First-principles data

r²SCAN run on VMo2HfC4 [#139] finished: cell volume per atom = 10 Å³/atom
rev-vdW-DF2 run on AlPdSr2 [#160] finished: E_form = -0.5 eV per atom